Calculated properties

r2SCAN on HSE06 geometries predicts that the $\mathrm{N_{Si}}$ defect in β-Si$_3$N$_4$ (charge +2, spin 1/2, about Cs symmetry, nucleus: N with 3 Si at 1.72 to 1.76 Å, 2.77 Å from the atom with the most spin, mean of 2 alike) has a ¹⁴N nuclear quadrupole coupling constant of -1.80 MHz and an atomic spin population (Voronoi partitioning) of 0.072 electrons.